Computed values

We ran r2SCAN+U on RaMn2O(PO4)2 in C2, No. 5 and found that its mean spins with what they induce (Mn) is 4 μB.
We ran HSE06 hybrid DFT on Li2CeVO4 in I-4m2, No. 119 and found that its sizes of the largest moments within atomic spheres (V) is 2.08 μB.